First-principles data

Ag2Rh4HfSi [P4/mmm] | DFT (PBEsol) | N(E) within ~0.2 eV of EF: 0.590 states/eV per atom | polycrystalline shear modulus in the Voigt-Reuss-Hill approximation: 51.20 GPa | isotropic Young's modulus in the Voigt–Reuss–Hill (VRH) scheme: 142.2 GPa | elastic constant C11: 283.6 GPa | elastic constant C12: 144.6 GPa | elastic constant C13: 203.7 GPa
Mo3Ti4 [Cm] | HSE06 hybrid DFT | N(E) within ~0.2 eV of EF: 0.742 states/eV per atom
Ag4RuSc5 [P4/mmm] | WC | N(E) within ~0.2 eV of EF: 0.819 states/eV per atom
Ir5Si3 [Cmmm] | r²SCAN-L | N(E) within ~0.2 eV of EF: 0.285 states/eV per atom
MnPt4Ru5 [P4/mmm] | DFT (PBEsol) (remark: not the ground state; doubtful) | N(E) within ~0.2 eV of EF: 1.307 states/eV per atom | polycrystalline shear modulus in the Voigt-Reuss-Hill approximation: 170.0 GPa | isotropic Young's modulus in the Voigt–Reuss–Hill (VRH) scheme: 432.9 GPa | elastic constant C11: 560.8 GPa | elastic constant C12: 168.3 GPa | elastic constant C13: 235.2 GPa
ditantalum silicide [I4/mcm] | rSCAN | N(E) within ~0.2 eV of EF: 0.515 states/eV per atom
Lu3PBi2 [P-3m1] | vdW-DF-cx | N(E) within ~0.2 eV of EF: 0.225 states/eV per atom
NbZnF6 [Fm-3m], (001) plane strained biaxially by -1.5% | r2SCAN meta-GGA (remark: doubtful: the average over energy may be far from the value at the Fermi level itself, and can even change the other way) | N(E) within ~0.2 eV of EF: 1.843 states/eV per atom